We ran MACE-MPA-0 (machine-learned potential) on YTlGe [Cmcm] and found that its softest optical mode frequency at q = 0 (negative if unstable) is 31.39 cm⁻¹.
When HgMnSi [F-43m, cubic] is calculated with SevenNet-l3i5 (machine-learned potential) (remark: not the ground state), the softest optical mode frequency at q = 0 (negative if unstable) is 125.6 cm⁻¹.
We ran DFT (PBEsol) on a sheet of NbSSe (+1% biaxial strain in its plane) and found that its softest optical mode frequency at q = 0 (negative if unstable) is 156.6 cm⁻¹.
We ran DFT (LDA) on In4SbP3 [P-43m, cubic] (remark: doubtful) and found that its softest optical mode frequency at q = 0 (negative if unstable) is 52.73 cm⁻¹.
We ran PET-OMAD-S (machine-learned potential) on Mg3Zn3SSe5 [P3m1] and found that its softest optical mode frequency at q = 0 (negative if unstable) is 26.14 cm⁻¹.
When hexagonal diamond Sn [P6_3/mmc, hexagonal] is calculated with GFN1-xTB (tight binding), the softest optical mode frequency at q = 0 (negative if unstable) is 22.30 cm⁻¹.
We ran PET-MAD-S 1.6 (machine-learned potential) on In2NP [P3m1, trigonal] ([1-100], [0001] shear strain component = +3%) and found that its softest optical mode frequency at q = 0 (negative if unstable) is 69.94 cm⁻¹.
When rutile SnO2 [P4_2/mnm, tetragonal] (under uniaxial strain of -0.75% in the [001] direction) is calculated with DFT (PBE), the softest optical mode frequency at q = 0 (negative if unstable) is 109.0 cm⁻¹.
When SnGeSeTe [R3m, rhombohedral] (under uniaxial strain of +2% in the [0001] direction) is calculated with DFT (LDA), the softest optical mode frequency at q = 0 (negative if unstable) is 69.76 cm⁻¹.
When RuNiAl2 [P4/mmm, tetragonal] is calculated with SevenNet-l3i5 (machine-learned potential), the softest optical mode frequency at q = 0 (negative if unstable) is 105.1 cm⁻¹.
When PdPtNi2 [P4mm, tetragonal] is calculated with MACE-MPA-0 (machine-learned potential), the softest optical mode frequency at q = 0 (negative if unstable) is 94.34 cm⁻¹.
We ran MACE-MPA-0 (machine-learned potential) on CeRhZn2In3 [P-4m2, tetragonal] and found that its softest optical mode frequency at q = 0 (negative if unstable) is 64.03 cm⁻¹.
When InAlAs2 [P-3m1, trigonal] (same cell size and shape as GaAlAs2) is calculated with DFT (PBEsol), the softest optical mode frequency at q = 0 (negative if unstable) is 113.9 cm⁻¹.
We ran PET-OMAD-S (machine-learned potential) on ZrTaWSi6 [P2, monoclinic] and found that its softest optical mode frequency at q = 0 (negative if unstable) is 119.8 cm⁻¹.
When NiAs-type ScTe [P6_3/mmc, hexagonal] (biaxial ε_∥ = +3%, (0001) plane) is calculated with DFT (PBEsol), the softest optical mode frequency at q = 0 (negative if unstable) is 119.1 cm⁻¹.
When wurtzite AlN [P6_3mc, hexagonal] (biaxial ε_∥ = +1.6%, (11-20) plane) is calculated with MEAM (force field), the softest optical mode frequency at q = 0 (negative if unstable) is 181.8 cm⁻¹.
When YHf2Zr [Pmm2, orthorhombic] (uniaxially strained by +3.6% along [001], zero transverse strain) is calculated with PET-MAD-S 1.6 (machine-learned potential), the softest optical mode frequency at q = 0 (negative if unstable) is 70.06 cm⁻¹.
When 2H-WSe2 [P63/mmc] is calculated with GFN1-xTB (tight binding), the softest optical mode frequency at q = 0 (negative if unstable) is 23.76 cm⁻¹.
We ran DFT (PBEsol) on tetragonal zircon BiVO4 [I41/amd] and found that its softest optical mode frequency at q = 0 (negative if unstable) is 71.05 cm⁻¹, its mean clamped-ion dielectric constant is 5.821, its mean long-wavelength refractive index is 2.413 and its birefringence (n_e − n_o) is 0.367. Experiment gives BiVO4 (phase not stated) a refractive index of 2.45 (single crystal, at 670 nm, mean refractive index).
When B1 ZrN (biaxial ε_∥ = +1%, (001) plane) is calculated with PET-MAD-S 1.6 (machine-learned potential), the softest optical mode frequency at q = 0 (negative if unstable) is 448.4 cm⁻¹.
When GeSn2N4 [P2_1/m, monoclinic] is calculated with DFT (PBEsol), the softest optical mode frequency at q = 0 (negative if unstable) is 36.52 cm⁻¹.
When Mg2OsH6 [Fm-3m, cubic] (biaxial ε_∥ = -1%, (111) plane) is calculated with SevenNet-0 (machine-learned potential), the softest optical mode frequency at q = 0 (negative if unstable) is 124.3 cm⁻¹.
We ran DFT (LDA) on Si3CSn2 [P3m1] and found that its softest optical mode frequency at q = 0 (negative if unstable) is 56.55 cm⁻¹.
When SnSbBr [P3m1, trigonal] is calculated with DFT (LDA), the softest optical mode frequency at q = 0 (negative if unstable) is 49.30 cm⁻¹.